Crystal & Space group & Case & Functional & Calculated direct band gap [eV] & experiment \\
\hline
zincblende beryllium selenide & - & - & GW (G0W0 from HSE06) & 6.112 & smallest direct gap 5.5 eV (zincblende, direct gap at zone centre) \\
Ba$_{2}$PbF$_{6}$ & Immm, No. 71 & +1.6% isotropic strain within the (010) plane & DD-RSH-CAM & 9.317 & - \\